At the r2SCAN+rVV10 level, Cs2AgAuS2 [#51] shows a net magnetic moment of 0.00 μB per atom.